When a C-for-O substitution in B4 zinc oxide (charge -1, spin 1/2, about C1 symmetry, nucleus: Zn with 1 C at 1.95 Å and 3 O at 1.98 to 2.04 Å, 1.95 Å from the atom with the most spin) is calculated with DD-PBE0 on HSE06 geometries (remark: rough, as it's sensitive to the k-mesh; the isotropic part lacks core polarization), the isotropic hyperfine coupling constant of ⁶⁷Zn is 27.2 MHz and the axial component (A∥ − A$_{iso}$)/2 of the ⁶⁷Zn hyperfine tensor is 5.51 MHz.
We ran DD-PBE0 on HSE06 geometries on W on In's site next to a vacancy of Ga in InGaZnO4 (space group P2/m) (Ga and Zn ordered in rows, charge +2, spin 1, on the In site with 6 O at a mean 2.19 Å, about C1 symmetry, nucleus: Zn with 4 O at 1.92 to 2.00 Å, 4.09 Å from the atom with the most spin) (remark: the isotropic part lacks core polarization) and found that its isotropic hyperfine coupling constant of ⁶⁷Zn is -13.6 MHz and its axial component (A∥ − A$_{iso}$)/2 of the ⁶⁷Zn hyperfine tensor is 1.66 MHz.